First-principles data

When rhombohedral HfSnO4 (R-3m) is calculated with HSE06@PBE, the calculated lowest direct bandgap is 4.532 eV.